{"compound": "TlMnTiF7", "space_group": "Cmcm", "method": "PBE+U", "ΔEf [eV per atom]": -3.2}
{"compound": "monoclinic lutetium gallium oxide (LuGaO3)", "space_group": "C2/m", "method": "DFT-PBE", "ΔEf [eV per atom]": -2.7}
{"compound": "trigonal ordered In0.5Ga0.5Sb", "space_group": "P3m1", "method": "DFT (LDA)", "ΔEf [eV per atom]": -0.1}
{"compound": "cubic Si3Fe", "space_group": "Fm-3m", "method": "AM05", "ΔEf [eV per atom]": 0.1}